r2SCAN run on Li3O4Os (space group P2/c) finished: formation enthalpy = -1.80 eV/atom
r2SCAN run on Ir3MnRu (space group C2/m) finished: formation enthalpy = -0.16 eV/atom